Simulation summary

At the PBEsol level, RhPtAl2 (P4/mmm) shows a formation energy of -1.01 eV/atom.

At the PBE level, Si$_{2}$GeSn (P$\bar{4}$m2) shows a volume of 24.9 Å³/atom.